Simulation summary

## polar orthorhombic HfO$_{2}$ (space group 29) with cation-site Sc at 6.25% and compensating O vacancies on 1.56% of the O sublattice, uniform switching with polar-spacer interchange, (111) film, ε$_{biax}$ = -2%, one quasirandom Hf$_{30}$Sc$_{2}$O$_{63}$ cell
DFT (LDA) results
remark: not checked against measurements
energy barrier for polarization reversal: 61.4 meV per formula unit
relative energy of the reversed state (initial state = 0, dopants not redistributed): 18.0 meV per formula unit
half of the polarisation reversal 2P_s along the c-axis: 57.5 μC/cm2